Relaxed structures from a DFT study of In at the Σ7 (0001) twist grain boundary in hcp Ru

They can include metastable forms and reference structures, such as a clean host or a free molecule. Learned potentials proposed many of the starting structures, and made any amorphous part.

A periodic cell (InRu251), relaxed in r2SCAN with the first 42 atoms held:
252
Lattice="12.3917 0 0 -6.1959 10.7316 0 0 0 25.8435" pbc="T T T"
Ru 8.261 0 1.094
Ru 2.065 3.577 1.094
Ru -4.131 7.154 1.094
Ru 5.596 0.525 1.155
Ru 2.943 1.006 1.155
Ru 0.365 1.547 1.186
Ru 10.049 2.046 1.155
Ru 7.354 2.487 1.186
Ru 4.674 3.119 1.186
Ru -0.6 4.102 1.155
Ru 9.139 4.584 1.155
Ru 6.561 5.124 1.186
Ru 3.853 5.623 1.155
Ru 1.158 6.065 1.186
Ru -1.523 6.697 1.186
Ru 5.596 7.679 1.155
Ru 2.943 8.161 1.155
Ru 0.365 8.702 1.186
Ru -2.343 9.2 1.155
Ru -5.039 9.642 1.186
Ru 4.674 10.274 1.186
Ru 4.131 0 24.749
Ru 6.796 0.525 24.688
Ru 9.449 1.006 24.688
Ru -0.365 1.547 24.658
Ru 2.343 2.046 24.688
Ru 5.038 2.487 24.658
Ru 7.718 3.119 24.658
Ru -2.065 3.577 24.749
Ru 0.6 4.102 24.688
Ru 3.253 4.584 24.688
Ru 5.831 5.124 24.658
Ru 8.539 5.623 24.688
Ru -1.158 6.065 24.658
Ru 1.522 6.697 24.658
Ru 4.131 7.154 24.749
Ru 6.796 7.679 24.688
Ru -2.943 8.161 24.688
Ru -0.365 8.702 24.658
Ru 2.343 9.2 24.688
Ru 5.038 9.642 24.658
Ru -4.674 10.274 24.658
Ru 1.484 7.649 3.249
Ru -1.172 8.195 3.25
Ru 4.129 0 3.297
Ru 1.485 0.495 3.252
Ru 11.219 1.04 3.251
Ru 8.562 1.528 3.255
Ru 5.88 2.044 3.254
Ru 3.234 2.553 3.255
Ru 0.59 3.076 3.25
Ru 10.324 3.578 3.294
Ru 7.682 4.072 3.255
Ru 5.024 4.616 3.253
Ru 2.367 5.105 3.25
Ru -0.316 5.622 3.265
Ru -2.961 6.128 3.251
Ru 6.786 6.653 3.253
Ru 4.13 7.155 3.294
Ru -3.829 8.682 3.253
Ru 5.88 9.198 3.251
Ru 3.234 9.706 3.253
Ru 0.589 10.229 3.256
Ru 8.259 0 5.361
Ru 5.603 0.51 5.379
Ru 2.953 1.024 5.378
Ru 0.303 1.531 5.383
Ru 10.026 2.044 5.375
Ru 7.371 2.55 5.389
Ru 4.716 3.073 5.39
Ru 2.065 3.578 5.368
Ru -0.593 4.086 5.375
Ru 9.147 4.598 5.387
Ru 6.498 5.111 5.389
Ru 3.838 5.622 5.374
Ru 1.176 6.126 5.39
Ru -1.481 6.652 5.387
Ru 8.257 7.154 5.36
Ru 5.604 7.664 5.375
Ru 2.953 8.179 5.375
Ru 0.299 8.689 5.396
Ru -2.364 9.204 5.377
Ru -5.02 9.704 5.387
Ru 4.716 10.225 5.384
Ru 1.477 0.505 7.524
Ru 11.211 1.025 7.517
Ru 8.552 1.529 7.537
Ru 5.891 2.045 7.527
Ru 3.238 2.562 7.544
Ru 0.596 3.06 7.517
Ru 10.311 3.571 7.536
Ru 7.675 4.083 7.537
Ru 5.017 4.606 7.528
Ru 2.37 5.106 7.521
Ru -0.309 5.625 7.539
Ru -2.968 6.131 7.521
Ru 6.78 6.647 7.537
Ru 1.477 7.672 7.508
Ru -1.184 8.193 7.516
Ru -3.839 8.686 7.535
Ru 5.891 9.2 7.525
Ru 3.241 9.712 7.534
Ru 0.584 10.219 7.543
Ru 4.127 0.001 7.558
Ru 4.128 7.157 7.552
Ru 0.315 1.534 9.648
Ru 2.051 3.587 9.626
Ru -0.588 4.046 9.59
Ru 1.199 6.13 9.597
Ru -1.513 6.679 9.616
Ru 8.255 7.155 9.612
Ru 2.959 8.185 9.649
Ru 2.061 10.729 9.619
Ru 5.602 0.506 9.662
Ru 2.958 1.033 9.66
Ru 10.022 2.05 9.654
Ru 7.363 2.538 9.662
Ru 4.709 3.085 9.663
Ru 9.163 4.605 9.675
Ru 6.506 5.11 9.665
Ru 3.828 5.629 9.654
Ru 5.599 7.66 9.662
Ru 0.303 8.679 9.675
Ru -2.378 9.207 9.665
Ru -5.027 9.692 9.663
Ru 4.707 10.236 9.661
Ru 1.508 0.482 11.717
Ru 11.242 1.089 11.722
Ru 5.83 2.037 11.735
Ru 7.711 4.027 11.74
Ru 5.014 4.67 11.729
Ru 1.543 7.662 11.739
Ru 5.831 9.188 11.736
Ru 4.14 -0.001 11.822
Ru 8.552 1.539 11.759
Ru 3.256 2.595 11.768
Ru 0.648 2.972 11.794
Ru 10.241 3.491 11.842
Ru 2.388 5.106 11.789
In -0.385 5.611 11.802
Ru -3.046 6.151 11.79
Ru 6.797 6.637 11.761
Ru 4.121 7.162 11.835
Ru -1.182 8.33 11.774
Ru -3.867 8.683 11.77
Ru 3.247 9.704 11.76
Ru 0.595 10.207 11.761
Ru 8.264 0 14.015
Ru 2.075 3.566 14.029
Ru -4.132 7.16 14.034
Ru 10.873 0.46 14.1
Ru 1.164 1.083 14.117
Ru 3.854 1.527 14.076
Ru 6.56 2.029 14.113
Ru 9.132 2.571 14.09
Ru -0.605 3.055 14.066
Ru 4.679 4.036 14.113
Ru 7.352 4.666 14.112
Ru -2.345 5.111 14.108
Ru 2.946 6.158 14.095
Ru 5.599 6.629 14.08
Ru -1.523 7.591 14.115
Ru 1.175 8.232 14.126
Ru 3.855 8.687 14.079
Ru 6.563 9.184 14.114
Ru -3.257 9.726 14.08
Ru -0.598 10.2 14.074
Ru 0.402 5.607 14.227
Ru 6.791 0.499 16.18
Ru 9.436 1.024 16.182
Ru -0.314 1.538 16.173
Ru 2.375 2.046 16.185
Ru 5.028 2.535 16.178
Ru 7.68 3.081 16.184
Ru -2.063 3.575 16.231
Ru 0.597 4.055 16.207
Ru 3.244 4.601 16.189
Ru 5.883 5.111 16.181
Ru 8.566 5.626 16.19
Ru -1.178 6.116 16.206
Ru 1.503 6.674 16.21
Ru 4.139 7.155 16.23
Ru 6.788 7.656 16.186
Ru -2.954 8.18 16.181
Ru -0.312 8.689 16.185
Ru 2.374 9.207 16.183
Ru 5.029 9.695 16.179
Ru -4.708 10.235 16.184
Ru -2.06 10.728 16.22
Ru 8.263 0 18.29
Ru 10.916 0.505 18.318
Ru 1.178 1.026 18.32
Ru 3.838 1.528 18.307
Ru 6.498 2.042 18.317
Ru 9.149 2.552 18.308
Ru -0.591 3.064 18.315
Ru 2.072 3.573 18.295
Ru 4.721 4.08 18.321
Ru 7.374 4.604 18.321
Ru -2.362 5.105 18.317
Ru 0.305 5.618 18.328
Ru 2.96 6.131 18.314
Ru 5.609 6.643 18.31
Ru -4.128 7.155 18.292
Ru -1.476 7.661 18.323
Ru 1.18 8.187 18.325
Ru 3.838 8.687 18.308
Ru 6.498 9.198 18.317
Ru -3.24 9.708 18.307
Ru -0.589 10.222 18.308
Ru 4.132 -0.001 20.483
Ru 6.789 0.509 20.466
Ru 9.44 1.022 20.466
Ru -0.3 1.532 20.455
Ru 2.364 2.045 20.466
Ru 5.021 2.548 20.456
Ru 7.675 3.071 20.457
Ru -2.065 3.577 20.485
Ru 0.593 4.084 20.469
Ru 3.245 4.599 20.47
Ru 5.896 5.11 20.456
Ru 8.558 5.623 20.468
Ru -1.176 6.127 20.456
Ru 1.482 6.65 20.456
Ru 4.133 7.155 20.484
Ru 6.789 7.664 20.466
Ru -2.952 8.177 20.468
Ru -0.301 8.688 20.459
Ru 2.364 9.201 20.466
Ru 5.021 9.704 20.456
Ru -4.715 10.225 20.455
Ru 8.261 0 22.549
Ru 2.066 3.576 22.548
Ru -4.131 7.154 22.549
Ru 10.906 0.494 22.591
Ru 1.171 1.038 22.591
Ru 3.828 1.526 22.59
Ru 6.51 2.042 22.59
Ru 9.155 2.55 22.589
Ru -0.591 3.075 22.59
Ru 4.711 4.071 22.591
Ru 7.367 4.615 22.591
Ru -2.368 5.103 22.591
Ru 0.315 5.62 22.592
Ru 2.96 6.128 22.591
Ru 5.606 6.652 22.59
Ru -1.485 7.648 22.591
Ru 1.171 8.193 22.592
Ru 3.828 8.681 22.59
Ru 6.511 9.197 22.591
Ru -3.237 9.705 22.59
Ru -0.592 10.23 22.589

A periodic cell (InRu251), relaxed in r2SCAN with the first 42 atoms held:
252
Lattice="12.3917 0 0 -6.1959 10.7316 0 0 0 25.8435" pbc="T T T"
Ru 8.261 0 1.094
Ru 2.065 3.577 1.094
Ru -4.131 7.154 1.094
Ru 5.596 0.525 1.155
Ru 2.943 1.006 1.155
Ru 0.365 1.547 1.186
Ru 10.049 2.046 1.155
Ru 7.354 2.487 1.186
Ru 4.674 3.119 1.186
Ru -0.6 4.102 1.155
Ru 9.139 4.584 1.155
Ru 6.561 5.124 1.186
Ru 3.853 5.623 1.155
Ru 1.158 6.065 1.186
Ru -1.523 6.697 1.186
Ru 5.596 7.679 1.155
Ru 2.943 8.161 1.155
Ru 0.365 8.702 1.186
Ru -2.343 9.2 1.155
Ru -5.039 9.642 1.186
Ru 4.674 10.274 1.186
Ru 4.131 0 24.749
Ru 6.796 0.525 24.688
Ru 9.449 1.006 24.688
Ru -0.365 1.547 24.658
Ru 2.343 2.046 24.688
Ru 5.038 2.487 24.658
Ru 7.718 3.119 24.658
Ru -2.065 3.577 24.749
Ru 0.6 4.102 24.688
Ru 3.253 4.584 24.688
Ru 5.831 5.124 24.658
Ru 8.539 5.623 24.688
Ru -1.158 6.065 24.658
Ru 1.522 6.697 24.658
Ru 4.131 7.154 24.749
Ru 6.796 7.679 24.688
Ru -2.943 8.161 24.688
Ru -0.365 8.702 24.658
Ru 2.343 9.2 24.688
Ru 5.038 9.642 24.658
Ru -4.674 10.274 24.658
Ru 11.219 1.039 3.249
Ru 4.128 0 3.299
Ru 1.485 0.493 3.251
Ru 8.564 1.526 3.256
Ru 5.881 2.042 3.254
Ru 3.235 2.549 3.251
Ru 0.591 3.074 3.266
Ru 10.326 3.575 3.293
Ru 7.681 4.07 3.252
Ru 5.024 4.616 3.252
Ru 2.366 5.103 3.251
Ru -0.316 5.62 3.251
Ru -2.961 6.128 3.252
Ru 6.786 6.652 3.253
Ru 4.129 7.153 3.296
Ru 1.484 7.646 3.254
Ru -1.172 8.194 3.254
Ru -3.829 8.68 3.254
Ru 5.879 9.196 3.251
Ru 3.235 9.705 3.254
Ru 0.59 10.229 3.256
Ru 5.604 0.505 5.38
Ru 2.952 1.018 5.387
Ru 0.302 1.528 5.384
Ru 10.029 2.042 5.384
Ru 7.373 2.546 5.388
Ru 4.718 3.067 5.385
Ru 2.066 3.576 5.363
Ru -0.592 4.086 5.375
Ru 9.146 4.596 5.375
Ru 6.497 5.107 5.386
Ru 3.833 5.622 5.375
Ru 1.175 6.123 5.395
Ru -1.48 6.649 5.384
Ru 8.259 7.151 5.359
Ru 5.604 7.659 5.375
Ru 2.951 8.173 5.378
Ru 0.301 8.685 5.391
Ru -2.363 9.199 5.378
Ru -5.018 9.699 5.385
Ru 4.714 10.22 5.387
Ru 2.064 10.729 5.361
Ru 1.48 0.495 7.517
Ru 11.204 1.018 7.508
Ru 8.56 1.528 7.543
Ru 5.894 2.037 7.525
Ru 3.249 2.546 7.523
Ru 0.585 3.062 7.541
Ru 10.315 3.573 7.538
Ru 7.67 4.079 7.523
Ru 5.017 4.6 7.524
Ru 2.364 5.11 7.525
Ru -0.306 5.626 7.519
Ru -2.957 6.129 7.534
Ru 6.784 6.64 7.533
Ru 1.474 7.65 7.533
Ru -1.18 8.181 7.525
Ru -3.836 8.681 7.537
Ru 5.892 9.191 7.523
Ru 3.237 9.703 7.537
Ru 0.588 10.218 7.539
Ru 4.124 0 7.562
Ru 4.128 7.152 7.552
Ru 0.304 1.502 9.604
Ru 2.081 3.573 9.581
Ru -0.614 4.097 9.609
Ru 8.257 7.147 9.616
Ru 4.708 10.224 9.649
Ru 2.063 10.726 9.619
Ru 5.605 0.491 9.662
Ru 2.947 1.028 9.683
Ru 10.033 2.047 9.665
Ru 7.371 2.529 9.662
Ru 4.714 3.072 9.657
Ru 9.149 4.595 9.655
Ru 6.508 5.104 9.659
Ru 3.831 5.622 9.653
Ru 1.167 6.098 9.671
Ru -1.493 6.662 9.65
Ru 5.604 7.648 9.658
Ru 2.955 8.171 9.665
Ru 0.316 8.682 9.663
Ru -2.368 9.202 9.662
Ru -5.025 9.684 9.656
Ru 11.187 1.006 11.739
Ru 5.838 2.014 11.725
Ru 7.722 4.031 11.728
Ru 5.034 4.657 11.728
Ru 1.51 7.601 11.736
Ru -1.15 8.22 11.726
Ru 5.838 9.182 11.725
Ru 4.132 0.002 11.833
Ru 1.554 0.375 11.778
Ru 8.547 1.526 11.772
Ru 3.333 2.554 11.787
Ru 10.246 3.593 11.834
Ru 2.407 5.156 11.773
Ru -0.395 5.677 11.756
Ru -2.954 6.129 11.755
Ru 6.797 6.617 11.764
Ru 4.122 7.13 11.824
Ru -3.863 8.676 11.758
Ru 3.263 9.733 11.753
Ru 0.6 10.197 11.769
In 0.63 3.052 11.854
Ru 8.261 0.002 14.019
Ru 8.255 7.162 14.016
Ru 10.875 0.483 14.136
Ru 1.149 1.082 14.13
Ru 3.857 1.536 14.098
Ru 6.552 2.038 14.109
Ru 9.139 2.582 14.077
Ru 2.119 3.617 14.109
Ru 4.682 4.049 14.114
Ru 7.357 4.678 14.106
Ru -2.343 5.117 14.083
Ru 0.375 5.608 14.108
Ru 2.948 6.156 14.096
Ru 5.601 6.638 14.078
Ru -1.517 7.622 14.113
Ru 1.157 8.25 14.109
Ru 3.855 8.7 14.076
Ru 6.552 9.201 14.111
Ru -3.25 9.734 14.072
Ru -0.594 10.209 14.084
Ru -0.657 3.058 14.167
Ru 4.133 0.001 16.228
Ru 6.789 0.508 16.18
Ru 9.428 1.03 16.195
Ru -0.312 1.53 16.207
Ru 2.374 2.047 16.194
Ru 5.029 2.545 16.186
Ru 7.68 3.09 16.179
Ru -2.07 3.586 16.24
Ru 0.597 4.09 16.195
Ru 3.248 4.614 16.199
Ru 5.889 5.121 16.181
Ru 8.566 5.635 16.18
Ru -1.167 6.123 16.186
Ru 1.487 6.667 16.186
Ru 4.138 7.165 16.225
Ru 6.79 7.663 16.178
Ru -2.958 8.186 16.179
Ru -0.312 8.692 16.18
Ru 2.372 9.21 16.179
Ru 5.024 9.697 16.186
Ru -4.708 10.243 16.183
Ru 8.259 0.002 18.293
Ru 10.911 0.508 18.323
Ru 1.179 1.03 18.325
Ru 3.836 1.535 18.31
Ru 6.499 2.047 18.32
Ru 9.144 2.559 18.312
Ru -0.592 3.072 18.319
Ru 2.068 3.58 18.3
Ru 4.722 4.087 18.322
Ru 7.374 4.609 18.319
Ru -2.362 5.117 18.308
Ru 0.303 5.625 18.316
Ru 2.955 6.139 18.308
Ru 5.607 6.651 18.307
Ru -4.13 7.159 18.289
Ru -1.478 7.665 18.319
Ru 1.178 8.187 18.318
Ru 3.833 8.689 18.31
Ru 6.499 9.202 18.319
Ru -3.242 9.711 18.307
Ru -0.589 10.227 18.307
Ru 4.132 0.002 20.484
Ru 6.787 0.512 20.467
Ru 9.439 1.025 20.47
Ru -0.301 1.535 20.46
Ru 2.364 2.049 20.469
Ru 5.02 2.552 20.459
Ru 7.675 3.075 20.456
Ru -2.066 3.581 20.484
Ru 0.592 4.091 20.467
Ru 3.245 4.604 20.468
Ru 5.896 5.114 20.456
Ru 8.559 5.626 20.465
Ru -1.175 6.13 20.458
Ru 1.479 6.652 20.46
Ru 4.132 7.157 20.483
Ru 6.789 7.666 20.465
Ru -2.952 8.18 20.466
Ru -0.3 8.691 20.455
Ru 2.362 9.203 20.468
Ru 5.02 9.706 20.457
Ru -4.716 10.228 20.457
Ru 8.26 0.001 22.549
Ru -4.131 7.155 22.548
Ru 10.905 0.495 22.592
Ru 1.171 1.039 22.592
Ru 3.828 1.528 22.589
Ru 6.51 2.044 22.591
Ru 9.155 2.552 22.59
Ru -0.592 3.077 22.592
Ru 2.065 3.578 22.551
Ru 4.71 4.073 22.591
Ru 7.367 4.617 22.592
Ru -2.369 5.105 22.59
Ru 0.314 5.621 22.591
Ru 2.959 6.13 22.59
Ru 5.605 6.654 22.59
Ru -1.486 7.65 22.591
Ru 1.17 8.195 22.591
Ru 3.827 8.682 22.591
Ru 6.51 9.198 22.591
Ru -3.237 9.707 22.59
Ru -0.592 10.231 22.59

A periodic cell (InRu251), relaxed in r2SCAN with the first 42 atoms held:
252
Lattice="12.3917 0 0 -6.1959 10.7316 0 0 0 25.8435" pbc="T T T"
Ru 8.261 0 1.094
Ru 2.065 3.577 1.094
Ru -4.131 7.154 1.094
Ru 5.596 0.525 1.155
Ru 2.943 1.006 1.155
Ru 0.365 1.547 1.186
Ru 10.049 2.046 1.155
Ru 7.354 2.487 1.186
Ru 4.674 3.119 1.186
Ru -0.6 4.102 1.155
Ru 9.139 4.584 1.155
Ru 6.561 5.124 1.186
Ru 3.853 5.623 1.155
Ru 1.158 6.065 1.186
Ru -1.523 6.697 1.186
Ru 5.596 7.679 1.155
Ru 2.943 8.161 1.155
Ru 0.365 8.702 1.186
Ru -2.343 9.2 1.155
Ru -5.039 9.642 1.186
Ru 4.674 10.274 1.186
Ru 4.131 0 24.749
Ru 6.796 0.525 24.688
Ru 9.449 1.006 24.688
Ru -0.365 1.547 24.658
Ru 2.343 2.046 24.688
Ru 5.038 2.487 24.658
Ru 7.718 3.119 24.658
Ru -2.065 3.577 24.749
Ru 0.6 4.102 24.688
Ru 3.253 4.584 24.688
Ru 5.831 5.124 24.658
Ru 8.539 5.623 24.688
Ru -1.158 6.065 24.658
Ru 1.522 6.697 24.658
Ru 4.131 7.154 24.749
Ru 6.796 7.679 24.688
Ru -2.943 8.161 24.688
Ru -0.365 8.702 24.658
Ru 2.343 9.2 24.688
Ru 5.038 9.642 24.658
Ru -4.674 10.274 24.658
Ru 4.129 0 3.298
Ru 1.485 0.496 3.253
Ru 11.22 1.041 3.251
Ru 8.563 1.528 3.252
Ru 5.881 2.044 3.253
Ru 3.236 2.551 3.254
Ru 0.59 3.076 3.252
Ru -2.066 3.578 3.307
Ru 7.682 4.071 3.251
Ru 5.024 4.616 3.253
Ru 2.367 5.104 3.253
Ru -0.317 5.621 3.251
Ru -2.961 6.128 3.252
Ru 6.786 6.654 3.252
Ru 4.13 7.155 3.294
Ru 1.484 7.65 3.252
Ru -1.173 8.194 3.253
Ru -3.829 8.682 3.254
Ru 5.881 9.198 3.252
Ru 3.235 9.706 3.252
Ru 0.59 10.231 3.254
Ru 8.258 -0.001 5.358
Ru 5.604 0.509 5.377
Ru 2.952 1.022 5.378
Ru 0.302 1.533 5.394
Ru 10.029 2.044 5.378
Ru 7.372 2.549 5.394
Ru 4.716 3.071 5.387
Ru 2.067 3.576 5.358
Ru -0.59 4.087 5.378
Ru 9.147 4.6 5.378
Ru 6.495 5.11 5.385
Ru 3.834 5.624 5.375
Ru 1.177 6.128 5.385
Ru -1.48 6.65 5.394
Ru -4.131 7.156 5.359
Ru 5.603 7.663 5.375
Ru 2.952 8.176 5.375
Ru 0.3 8.688 5.387
Ru -2.362 9.201 5.377
Ru -5.019 9.704 5.387
Ru 4.717 10.225 5.385
Ru 1.475 0.508 7.532
Ru 11.218 1.024 7.515
Ru 8.549 1.527 7.525
Ru 5.894 2.044 7.531
Ru 3.242 2.554 7.537
Ru 0.595 3.065 7.525
Ru 7.666 4.08 7.515
Ru 5.013 4.605 7.524
Ru 2.361 5.109 7.532
Ru -0.303 5.628 7.515
Ru -2.956 6.139 7.525
Ru 6.784 6.647 7.532
Ru 1.478 7.663 7.524
Ru -1.181 8.18 7.532
Ru -3.837 8.687 7.536
Ru 5.894 9.196 7.523
Ru 3.24 9.709 7.532
Ru 0.587 10.222 7.536
Ru 4.128 0 7.555
Ru 10.324 3.578 7.56
Ru 4.128 7.154 7.551
Ru 8.258 0.001 9.615
Ru 10.019 2.027 9.621
Ru 2.063 3.576 9.615
Ru -0.572 4.088 9.621
Ru 9.134 4.616 9.621
Ru 6.502 5.117 9.644
Ru 1.177 6.117 9.643
Ru -4.132 7.155 9.615
Ru 4.705 10.229 9.643
Ru 5.599 0.503 9.661
Ru 2.957 1.022 9.661
Ru 0.309 1.537 9.663
Ru 7.368 2.539 9.662
Ru 4.707 3.08 9.661
Ru 3.826 5.628 9.66
Ru -1.489 6.655 9.662
Ru 5.601 7.656 9.661
Ru 2.958 8.179 9.66
Ru 0.31 8.69 9.661
Ru -2.368 9.206 9.66
Ru -5.024 9.692 9.661
Ru 1.518 0.459 11.729
Ru 11.265 0.984 11.738
Ru 5.83 2.031 11.73
Ru 7.605 4.058 11.739
Ru 5.05 4.672 11.724
Ru -0.293 5.691 11.74
Ru 1.516 7.597 11.724
Ru -1.162 8.241 11.728
Ru 5.815 9.196 11.726
Ru 4.128 0 11.828
Ru 8.468 1.485 11.785
Ru 3.239 2.569 11.762
Ru 0.672 3.016 11.785
Ru 2.328 5.104 11.762
Ru -2.953 6.229 11.785
Ru 6.803 6.622 11.761
Ru 4.129 7.155 11.822
Ru -3.85 8.677 11.763
Ru 3.251 9.737 11.762
Ru 0.602 10.217 11.762
In 10.324 3.577 11.898
Ru 2.07 3.58 14.029
Ru 8.259 7.154 14.029
Ru 2.07 10.727 14.029
Ru 10.879 0.474 14.138
Ru 1.153 1.096 14.11
Ru 3.854 1.53 14.078
Ru 6.574 2.032 14.109
Ru 9.124 2.534 14.149
Ru -0.559 3.053 14.148
Ru 4.686 4.036 14.107
Ru 7.367 4.652 14.138
Ru -2.362 5.141 14.149
Ru 0.351 5.603 14.137
Ru 2.942 6.151 14.071
Ru 5.595 6.622 14.072
Ru -1.522 7.602 14.111
Ru 1.157 8.233 14.107
Ru 3.862 8.686 14.071
Ru 6.558 9.19 14.106
Ru -3.249 9.723 14.078
Ru -0.598 10.207 14.078
Ru 4.133 0 16.22
Ru 6.789 0.501 16.183
Ru 9.434 1.014 16.206
Ru -0.307 1.528 16.204
Ru 2.372 2.049 16.183
Ru 5.025 2.538 16.18
Ru 7.677 3.081 16.204
Ru -2.063 3.577 16.23
Ru 0.604 4.083 16.206
Ru 3.244 4.604 16.181
Ru 5.884 5.113 16.18
Ru 8.557 5.633 16.206
Ru -1.166 6.122 16.203
Ru 1.49 6.658 16.18
Ru 4.133 7.154 16.217
Ru 6.785 7.659 16.181
Ru -2.957 8.181 16.183
Ru -0.31 8.691 16.18
Ru 2.37 9.199 16.181
Ru 5.026 9.691 16.18
Ru -4.706 10.234 16.18
Ru 10.914 0.502 18.32
Ru 1.181 1.025 18.322
Ru 3.838 1.529 18.308
Ru 6.495 2.041 18.322
Ru 9.151 2.554 18.317
Ru -0.591 3.068 18.318
Ru 2.074 3.576 18.296
Ru 4.719 4.081 18.318
Ru 7.372 4.605 18.32
Ru -2.36 5.107 18.318
Ru 0.305 5.621 18.32
Ru 2.957 6.131 18.306
Ru 5.605 6.646 18.306
Ru -4.133 7.161 18.296
Ru -1.478 7.663 18.322
Ru 1.178 8.181 18.318
Ru 3.834 8.683 18.306
Ru 6.499 9.198 18.318
Ru -3.242 9.711 18.308
Ru -0.592 10.221 18.308
Ru 2.062 10.724 18.296
Ru 4.132 0 20.483
Ru 6.787 0.508 20.468
Ru 9.44 1.021 20.471
Ru -0.3 1.532 20.461
Ru 2.364 2.045 20.468
Ru 5.02 2.55 20.458
Ru 7.675 3.072 20.461
Ru -2.064 3.577 20.483
Ru 0.594 4.086 20.47
Ru 3.245 4.601 20.468
Ru 5.895 5.111 20.455
Ru 8.558 5.624 20.47
Ru -1.175 6.128 20.461
Ru 1.481 6.649 20.455
Ru 4.132 7.154 20.483
Ru 6.787 7.663 20.467
Ru -2.952 8.178 20.468
Ru -0.3 8.687 20.457
Ru 2.364 9.199 20.467
Ru 5.02 9.703 20.455
Ru -4.716 10.226 20.458
Ru 2.066 3.576 22.549
Ru -4.131 7.155 22.549
Ru 2.064 10.73 22.549
Ru 10.906 0.493 22.591
Ru 1.171 1.038 22.591
Ru 3.827 1.526 22.59
Ru 6.51 2.042 22.591
Ru 9.155 2.55 22.592
Ru -0.592 3.076 22.592
Ru 4.71 4.071 22.591
Ru 7.366 4.616 22.592
Ru -2.369 5.103 22.592
Ru 0.315 5.62 22.591
Ru 2.959 6.128 22.59
Ru 5.604 6.653 22.59
Ru -1.486 7.649 22.591
Ru 1.17 8.193 22.592
Ru 3.827 8.68 22.59
Ru 6.51 9.197 22.592
Ru -3.237 9.706 22.59
Ru -0.592 10.23 22.59
